crystal & symmetry & system & method & remark & result & measured \\
\hline
chalcopyrite CdSiAs2 & - & - & DFT-r2SCAN & - & crystallographic density D_x 5.04 g/cm^3; decomposition energy (negative if stable) -48 meV per atom; crystal binding energy relative to isolated atoms 3.07 eV/atom & density 5.12 g/cm³ (chalcopyrite, from lattice constants) \\
rhombohedral Y3ONS2 & #160 & - & DFT-HSE06 & - & magnetization M 0.0 μ_B/atom & - \\
hexagonal PbYBi3Si3O13 & #173 & - & DFT-r2SCAN & - & ΔH_f -2.4 eV/atom & - \\
hexagonal CsTi3Te3 & #176 & - & r²SCAN+rVV10 & - & bulk elastic modulus 24 GPa & - \\
rhombohedral Mo3P2Te2 & #160 & spin-orbit: if heavy & the Boltzmann equation for a metal (r²SCAN, scaled by Ziman's formula, with PBEsol's spin-orbit correction) & - & r2SCAN Ziman electron-phonon resistivity at 77 K, SOC-corrected where applicable 4.79 μΩ cm & - \\
hexagonal Mg2W3O8 & #186 & temperature: 300 & Boltzmann equation in r²SCAN & - & average lattice thermal conductivity at 300 K (r2SCAN) 19.7 W/m·K; lattice contribution to the thermal conductivity along the least conducting axis at 300 K, calculated by solving the BTE with the r²SCAN functional 11.32 W/m·K; max-to-min anisotropy ratio of the phonon thermal conductivity at 300 K from r²SCAN BTE calculations 2.11; mean fractional phonon linewidth at T = 300 K from r²SCAN Boltzmann transport calculations 0.70 %; off-diagonal fraction κ_OD/κ_L at 300 K (BTE, r2SCAN) 1.00 % & - \\
tetragonal YNi2Si2 (112) surface & #139 & spin polarization neglected & DFT-r2SCAN & - & vacuum work function 4.3 eV & - \\
tetragonal Y2Au6Cd & #139 & wavelength: 633, thickness: 10 & r²SCAN, for the best-conducting or the mean polarisation & above a zero of ε1 at 3.37 eV that is too damped to count & ħω_p of the lowest plasmon (most conductive polarisation or polarisation average) 10.67 eV & - \\
tetragonal KMnTe2 (114) surface & #119 & - & DFT-r2SCAN & - & vacuum work function 4.4 eV & - \\
rhombohedral Bi2Te3 & #166 & - & HSE06 with spin-orbit coupling where it matters, over all directions & - & electron band mass 0.16 m0 & electron mass 0.58 m_e (tetradymite, density-of-states) \\
cubic Tl2BiSb & #225 & - & DFT-r2SCAN & - & crystallographic density D_x 10.25 g/cm^3; decomposition energy (negative if stable) 201 meV per atom; crystal binding energy relative to isolated atoms 2.08 eV/atom; N(E_F) 0.58 per eV per atom & - \\
Ag2Ga2Te3Se & C2 & - & phonons at Γ and the response to a field (r²SCAN+rVV10) & - & static dielectric constant used in AMSET 11.8; effective polar optical phonon energy 23 meV & - \\
monoclinic Cu3GeO4 & #15 & temperature: 300 & Boltzmann equation in PET-OMat, on a structure that the potential relaxed and DFT didn't & - & coherence (tunnelling) conductivity normalised to total κ_L at 300 K (BTE, MLIP force constants) 26.62 %; relative contribution of four-phonon processes to the scattering of heat-carrying modes at 300 K, from the Boltzmann transport equation with a machine-learned potential 19.9 %; phonon mean free path at 50% cumulative lattice thermal conductivity at 300 K (BTE, machine-learning potential) 8.3 nm; aa component of the lattice thermal conductivity tensor at 300 K (phonon Boltzmann equation, ML interatomic potential) 1.37 W/m·K; MLIP-based phonon thermal conductivity in the b direction at 300 K from Boltzmann transport theory 1.59 W/m·K; κ_ph ∥ c (300 K, BTE, ML potential) 1.75 W/m·K & - \\
NaBa4Ge2ON5 & P-1 & - & DFT-r2SCAN & - & ΔH_f -0.9 eV/atom & - \\
orthorhombic SrBi4Nb2O11Te & #26 & - & r²SCAN with the gap of HSE06, with independent particles & - & thin-film extinction coefficient (k) at λ = 248 nm 1.71; film refractive index at 248 nm 2.90 & - \\
GdTaO3 & Amm2 & - & HSE06, on the structure from r²SCAN & - & high-frequency dielectric constant (HSE06) 6.32 & - \\
rhombohedral MoBO3 & #167 & temperature: 300, grain: 20 & r²SCAN+U & without scattering by spins & r2SCAN+U Boltzmann-transport lattice thermal conductivity κ_l along the highest-κ direction at 300 K 39.17 W/m·K; directionally averaged isotopically pure lattice thermal conductivity κ_lat at 300 K from the Boltzmann transport equation with r²SCAN+U 40.66 W/m·K; lattice thermal conductivity along the a axis at 300 K from the Boltzmann transport equation with r2SCAN+U 39.17 W/m·K; κ_lat,b (300 K, BTE, r²SCAN+U) 39.17 W/m·K; r²SCAN+U Boltzmann transport lattice thermal conductivity κ_lat along [001] at 300 K 34.44 W/m·K & - \\
cubic NiCu3Ga4Al4 & #215 & wavelength: 633, thickness: 10 & DFT-PBEsol & - & a* minus b* in the CIE L*a*b* colour space 15 & - \\
trigonal W7O18(PO4)2 & #150 & - & r²SCAN+U & - & electronic dielectric constant 4.17; frequency of the lowest-lying optical mode 39 1/cm; highest optical phonon frequency for q → 0 including the nonanalytic term 1359 1/cm; largest principal refractive index 2.08; largest principal component of the Born dynamical charge on tungsten 11.73 e & - \\
trigonal Hg(IO3)2 & #143 & - & r²SCAN+rVV10 & - & magnetization M 0.0 μ_B/atom & - \\
orthorhombic NiPd3O4 & #53 & - & r²SCAN+U & - & shear modulus G 42 GPa; Young's modulus 118 GPa & - \\
monoclinic Sc2B4O9 & #5 & - & DFT-HSE06 & - & calculated energy band gap 6.0 eV & - \\
monoclinic Ga7AlSb4As4 & #3 & - & DFT-HSE06 & - & calculated energy band gap 1.2 eV & - \\
hexagonal SnTe (20-23) surface & #186 & - & r²SCAN+rVV10 & perhaps lowered by a distortion & surface formation energy 0.4 J/m^2 & - \\